{"compound": "monoclinic hafnium dioxide", "space_group": "#14", "system": "pair made of a calcium atom occupying a hafnium lattice site and a nitrogen atom occupying an oxygen lattice site, charge -2, spin 1/2, on the O site with 4 Hf at a mean 2.20 Å, about C1 symmetry, nucleus: O with 4 Hf at 2.11 to 2.30 Å, 2.6 Å from the atom with the most spin", "method": "r²SCAN on HSE06 geometries", "remark": "the sign means little, as η is near 1", "¹⁷O NQCC [MHz]": -0.79}